Computed values

Calculations on interstitial F in 3C-SiC [F-43m] (charge +1, no free-carrier scattering, 1e20 defects/cm³) with PBEsol (partly with r²SCAN force constants) + T-matrix and Boltzmann transport (remark: the same calculation in r2SCAN missed its lab check on dopants that give free carriers; the defect's scattering is probably a little low; may not be converged in the phonon mesh; from a small supercell, whose images affect the defect strongly; rough, as an atom is too loosely held to be harmonic) yield a 300 K lattice thermal conductivity with phonon MFPs boundary-limited to 20 nm of 32.1 W m⁻¹ K⁻¹, a 300 K lattice thermal conductivity with phonon MFPs boundary-limited to 100 nm of 77.7 W m⁻¹ K⁻¹ and a 300 K lattice thermal conductivity with phonon MFPs boundary-limited to 1000 nm of 148 W m⁻¹ K⁻¹.